1. BN (F-43m), Cr on B's site, charge -2, spin 5/2, about Td symmetry, nucleus: B with 4 N at 1.55 to 1.57 Å, 4.41 Å from the atom with the most spin, mean of 12 alike: DFT-HSE06 quadrupole coupling eQVzz/h of ¹¹B -0.25 MHz, field-gradient asymmetry η 0.03, net spin on the atom (in its Voronoi cell) 0.005 electrons, net p spin on the atom (in its PAW sphere) 0.002 electrons